Simulation summary

an α-In$_{2}$Se$_{3}$-structured Ga$_{2}$S$_{3}$ single layer (-2% equibiaxial strain, uniform 180° polarization switching, no cell relaxation) was studied in DFT-r2SCAN (remark: not checked against measurements), where its switching barrier equals 112.93 meV per 5-atom cell.
the dissociative attachment process e + SiHCl$_{2}$ → Cl⁻ + SiHCl in the gas phase was studied in r2SCAN-D4//ωB97X-D3(BJ) (remark: not checked against measurements), where its thermochemical threshold at 0 K equals 0.11 eV.
Mode I cleavage on (111) in cubic nickel monoaluminide (#221) (cleavage between adjacent Ni and Al planes spaced 0.83 Å apart) was studied in DFT-r2SCAN (remark: not checked against measurements), where its relaxed cleavage energy (sum over both faces, 1×1 cell) equals 4.51 J m⁻², its ideal work of separation W$_{sep}$ to create two unrelaxed surfaces equals 4.84 J m⁻², its ideal cleavage strength (rigid separation) equals 29.6 GPa, its critical opening δ$_{c}$ at peak cohesive stress equals 0.6 Å and its unrelaxed work of separation per bond broken equals 0.36 eV.
Within r2SCAN+rVV10, an adatom of Mg on free-standing monolayer 2H-WSe2 (remark: not checked against measurements) is found to have a binding energy of the free neutral atom to the sheet (positive if bound) of 0.27 eV.
Within ωB97X-D3(BJ), the gas-phase ligand exchange Ni(CH2CHCH2)Cp + AlH3 → NiH(CH2CHCH2) + AlH2Cp is found to have a reacting Ni-C bond length in reactant 1 of 2.08 Å, a Mayer bond order of the reacting Ni-C bond in the first reactant of 1.74, a q(Ni) (Hirshfeld, reactant 1) of 0.10 e, an Al–H bond length (reacting bond, second reactant) of 1.59 Å, a Mayer's bond order for the reacting aluminum-hydrogen bond in the second-listed reactant of 0.95 and a Hirshfeld charge at the Al center of the second reactant of 0.49 e.
The etch step (*O)SiF3 + CF2(g) → SiF3-CF2-*O (CF2 inserting into the Si-O back bond; once the site has reacted with 2 HF) on α-cristobalite SiO$_{2}$(101) slab terminated with F at an areal density of 4.9 nm⁻² (lateral cell size: 1.63 nm²) was studied in rev-vdW-DF2//r2SCAN+rVV10 (remark: not checked against measurements), where its E$_{ads}$ of the reactant (negative if bound) equals -0.45 eV and its ΔE (separated reactants → product) equals -0.99 eV.
solid Co(C8H12)(C9H7) (C8H12 has SMILES CC1=C(C)C(C)=C1C, C9H7 has SMILES c1cc[c-]2cccc2c1) (molecular solid, SG P21, 2 f.u./primitive cell) was studied in rev-vdW-DF2 (remark: this method missed its lab check on differences between like compounds; this functional's sublimation energies depend on the pseudopotentials), where its energy of sublimation in the static-lattice approximation equals 104.3 kJ/mol, its heat of sublimation at 298 K equals 98.5 kJ/mol, its ΔE (crystal → unrelaxed gas-phase molecules) equals 108.0 kJ/mol and its ΔE$_{intra}$ (crystal conformation → relaxed gas-phase conformation) equals -3.7 kJ/mol.
Within rev-vdW-DF2 on r2SCAN+rVV10 geometries, the reaction Si-O + H2 → Si-H + H-O of one molecule with one Si-O bond in organosilicate glass (SiCOH) with two methyl groups to three Si (modelled as Si27C18O45H54) (at one 1.64 Å bond picked for a low transition state, with the attacked Si bonded to 3 O and 1 C, and the leaving O to 2 Si at an angle of 127° to the bond) (remark: not checked against measurements; the glass is a bond-switching model) is found to have an energy of the pre-reaction complex relative to the gas-phase molecule and the bare glass of 0.09 eV.
The reaction O-H* + GaCl3 → O-GaCl2* + HCl on OH-terminated amorphous Al$_{2}$O$_{3}$ (7.2 OH nm⁻²) (1.11 nm² periodic slab model) was studied in ωB97M-V//r2SCAN+rVV10 (remark: r2SCAN+rVV10 missed its lab check on barriers; one patch of a glass that a learned potential made; other bonds change too; the saddle covers only part of the step; the slab has a lower form), where its TS energy relative to separated reactants equals -0.91 eV.
Within HSE06 (partly with r2SCAN force constants) + T-matrix and Boltzmann transport, Ga on Al's site in AlSb (F-43m) (neutral, 1e20 defects/cm³) (remark: the same calculation in r2SCAN missed its lab check) is found to have a lattice thermal conductivity (LTC) at T = 200 K of 71.6 W/m-K, a lattice thermal conductivity (LTC) at T = 400 K of 37.0 W/m-K and a lattice thermal conductivity (LTC) at T = 600 K of 23.8 W/m-K.
Within r2SCAN+rVV10, the reaction Ga* + 3 F* + 3 CH3OH(g) → Ga vacancy + Ga(OCH3)3(g) + 3 HF(g) at a top Ga atom (originally bonded to 5 F) on GaF3(01-12) at its fivefold site (2.01 nm² cell) (remark: this method missed its lab check on which materials etch) is found to have a ΔE$_{overall}$ per atom removed of 5.57 eV.
Within DFT-r2SCAN, an O atom (neighbours In at 2.06 Å (which has 6 O), In at 2.15 Å (5 O), In at 2.19 Å (5 O)) in amorphous InGaZnO_x (In/Ga/Zn molar ratio 3/1/1) (no defects, quench #2) (remark: not checked against measurements; a learned potential made the glass) is found to have an O 1s binding energy shift without final-state effects, relative to the O average in the defect-free film of -0.45 eV.
Within LAK + Boltzmann transport, the clean, flat bcc Mo(321) surface (single primitive cell in the surface plane, no lateral supercell) (remark: the same calculation in r2SCAN missed its lab check) is found to have a non-specularity 1 − p of electron scattering (0 if specular) of 0.605, a surface-scattering contribution to the resistivity–thickness product per surface, thick-film limit, averaged over current directions of 7.06 μΩ cm nm, a thickness-normalised excess resistivity Δρ·d for one surface of a thick film, current in the [1$\bar{1}$$\bar{1}$] direction of 4.68 μΩ cm nm, a thickness-normalised excess resistivity Δρ·d for one surface of a thick film, current in the [1$\bar{4}$5] direction of 9.43 μΩ cm nm, a surface diffuseness 1 − p of the unrelaxed structure (0 = fully specular) of 0.597 and a Δρ·d per surface, thick-film limit, p = 0 of 11.68 μΩ cm nm.
Within r2SCAN+rVV10, tetragonal (P42/nmc) ZrO2 with Y on 12.5% of the cation sites, Si on 6.25% of the cation sites and compensating vacancies on 3.12% of the O sites (stress-free, one quasi-random Zr26Y4Si2O62 cell) is found to have an effective CN of Y of 7.3, a mean Y bond length of 2.305 Å, an effective CN of Zr of 6.7, a mean Zr bond length of 2.152 Å, an effective CN of Si of 4.0 and a mean Si bond length of 1.647 Å.
Within RPBE on r2SCAN geometries, the Si knock-on in cubic silicon (#227) (PKA bonded to 4 Si, 144-atom supercell, T = 0 K, recoil about 3° off [$\bar{1}$$\bar{1}$$\bar{1}$] and 69° from the direction to a bonded neighbor, impact parameter 2.0 Å with the Si atom 4.0 Å ahead, single trajectory at a PKA energy of 10.9 eV) (remark: not checked against measurements) is found to have a max. PE over trajectory frames (perfect lattice taken as zero) of 8.64 eV.
Within rev-vdW-DF2, the reaction HI* + O* → OH* + I* on Ni-terminated δ-Ni2Si(100) (axes b < a < c) (remark: not checked against measurements) is found to have a ΔE$_{rxn}$ (species adsorbed separately) of -1.62 eV.